compound	space group	case	method	remark	specific surface energy [J/m2]
Sc2GeTe(11-20)	R3m	9.9-Å-thick slab	r²SCAN	doubtful: it includes the strain energy of another functional's geometry	1.19
tantalum molybdenum nitride TaMoN	P4/nmm	(101) facet, 8.6-Å-thick slab	optB88-vdW	doubtful: it includes the strain energy of another functional's geometry	3.51